In the lab, Y2Si2O7 (C2/m) shows a density of 4.05 g/cm³ (keiviite, monoclinic, thortveitite group). We ran r²SCAN on thortveitite-type Y2Si2O7 and found that its density is 4.01 g/cm³, its energy above competing phases is -23 meV/atom and its cohesive energy is 6.91 eV/atom. We ran r²SCAN on orthorhombic YCoOs [Imma] and found that its net moment is 0.00 μB/atom.